DFT results

Mn$_{2}$OsSi in #216 by DFT (LDA) (remark: not the ground state; doubtful: it includes the strain energy of another functional's geometry) → formation energy -0.04 eV per atom